Calculated properties

O-precovered Ru(0001) (0.25 ML, hcp sites, 2×2), surface Ru atom (bonded to H, O and 9 Ru; 1.2 Å below the adsorbate-free surface's top heavy atom) beside reacted PhSH (split into C6H5S (on O and Ru) and H (on Ru)), adsorbed at a surface density of 0.99 × 10¹⁴ per cm² by r2SCAN ΔSCF on r2SCAN+rVV10 geometries (remark: its lab check passed, but had no case like this; other products may be lower) → binding energy of the Ru 3d5/2 photoemission line (zero at the Fermi level, calibrated using one measured line) 280.12 eV, Ru 3d5/2 core-level shift with respect to the substrate line 0.12 eV, initial-state component of the Ru 3d5/2 binding energy shift with respect to the substrate line 0.17 eV, core-hole screening contribution to the Ru 3d5/2 BE shift relative to the substrate signal -0.05 eV
pristine RuAl (110) facet, surface Ru atom (bonded to 6 Al and 4 Ru, and to Ti and I of the adsorbate; 0.2 Å above the adsorbate-free surface's top heavy atom) beside intact adsorbed TiI4, adsorbed at a surface density of 1.00 × 10¹⁴ per cm² by RPBE ΔSCF on r2SCAN+rVV10 geometries (remark: its lab check passed, but had no case like this; partly dissociated, with a bond stretched by over 18%; its calibration, in a metal, may not carry over; at best metastable, as a reacted form is lower) → binding energy of the Ru 3d5/2 photoemission line (zero at the Fermi level, calibrated using one measured line) 279.03 eV